With PBE0, we obtain for Hg₂MgS₃ (space group #9) a theoretical bandgap of 2.24 eV.

Calculations on ordered Mg₀.₂₅Zn₀.₇₅Se (space group #160) with AM05 yield a theoretical bandgap of 1.52 eV.

With HSE12s+SOC, we obtain for Ta2Se3 (space group P21/m) (-2.4% biaxial strain in the (100) plane) a theoretical bandgap of 0.00 eV.

Calculations on InMg₃Ni₂Rh₂ (space group #69) (-3% biaxial strain in the (100) plane) with HSE03 yield a theoretical bandgap of 0.00 eV.

Calculations on AsF₅N₂ (space group #71) with r2SCAN meta-GGA yield a theoretical bandgap of 5.16 eV.

With PBEsol+D3(BJ), we obtain for GaS (space group Pnnm) (+2% uniaxial strain along [100], other dimensions held) a theoretical bandgap of 1.61 eV. Measurements on unstrained GaS (P63/mmc) find a band gap of 2.5 eV.

Calculations on Cu₃W₂Zn (space group #123) (on the lattice of W2Ir3Zn) with HISS yield a theoretical bandgap of 0.00 eV.

With HISS, we obtain for Al₂CuZr₂ (space group #127) a theoretical bandgap of 0.00 eV.